{"compound": "Ir", "space_group": "Fm-3m", "system": "one phosphorus atom captured by a single vacancy, P coordinated by 12 Ir", "method": "r2SCAN", "remark": "rough, from a coarse k-mesh", "relaxation volume [Å³]": 0.3}
{"compound": "alpha-GaN", "system": "interstitial molybdenum, global-minimum configuration found for each charge state", "method": "DD-r2SCAN", "remark": "not checked against measurements", "relaxation volume (charge +1, Fermi level at the valence band top) [Å³]": 17.4, "relaxation volume (charge +1, Fermi level at the conduction band bottom) [Å³]": 23.4, "slope of the formation energy with tensile biaxial strain in the (001) plane (charge +1, Fermi level at the valence band top) [meV/%]": -453, "slope of the formation energy with tensile strain under uniaxial stress along [100] (charge +1, Fermi level at the valence band top) [meV/%]": -152}
{"compound": "diamond cubic Si", "space_group": "Fd-3m", "system": "substitutional cadmium, global-minimum configuration found for each charge state", "method": "DD-r2SCAN", "remark": "the spin is unsure", "relaxation volume (charge 0) [Å³]": 10.2, "slope of the formation energy with tensile biaxial strain in the (001) plane (charge 0) [meV/%]": -80, "slope of the formation energy with tensile strain under uniaxial stress along [110] (charge 0, minimum over orientations) [meV/%]": -66, "slope of the formation energy with tensile strain under uniaxial stress along [110] (charge 0, maximum over orientations) [meV/%]": -9}
{"compound": "baddeleyite (ZrO2)", "system": "silicon-fluorine pair (Si_{Zr}–F_{O}), global-minimum configuration found for each charge state", "method": "DD-r2SCAN", "remark": "not checked against measurements", "relaxation volume (charge -1, Fermi level at the valence band top) [Å³]": 10.2, "relaxation volume (charge -1, Fermi level at the conduction band bottom) [Å³]": 9.9, "slope of the formation energy with tensile biaxial strain in the (001) plane (charge -1, Fermi level at the valence band top) [meV/%]": -94, "slope of the formation energy with tensile strain under uniaxial stress along [100] (charge -1, Fermi level at the valence band top) [meV/%]": -119}